HSE06 (relaxed in HSE06) + transition-state theory with r2SCAN prefactors gives hydrogen interstitial defect in amorphous In-Sn-Zn oxide of metal composition In:Sn:Zn = 4:1:1 (150-atom supercell, sample 6) (remark: a learned potential made the glass; the activation energy is too high, to judge by measurements on In-Ga-Zn oxides) an Arrhenius E_a of defect diffusivity D, charge +1, 100–400 °C of 1.38 eV and a log10 of the diffusion prefactor in cm²/s (charge +1, 100 to 400 °C) of -1.2.